Computed values

Within r2SCAN, the (101) surface of TaSi (Immm) (ending in Ta over 2 Si) is found to have a tensile surface stress averaged over directions of -1.8 N/m.

Within r2SCAN, the (101) face of Rh1 Ti1 (P4/mmm, No. 123) (outermost layer Rh1 Ti1, subsurface Rh1 Ti1) is found to have a tensile surface stress averaged over directions of 2.6 N/m.